{"formula": "α-quartz silica", "sg": "P3221, trigonal", "case": "vacancy–vacancy defect pair (V(O)–V(Si)), net spin 0 μB at charge +2 and 1 μB at charge +1, in a metastable form at charge +1", "xc": "DFT-HSE06", "remark": "one charge is never the lowest (negative U); an unsure charge correction; the carrier changes its orbital on the way; such barriers missed their lab check, and real ones can be far lower", "Marcus capture barrier (electron capture at charge +2) [eV]": 0.39, "classical capture barrier from the configuration-coordinate curves (hole capture at charge +1) [eV]": 0.56, "Marcus capture barrier (hole capture at charge +1) [eV]": 0.15}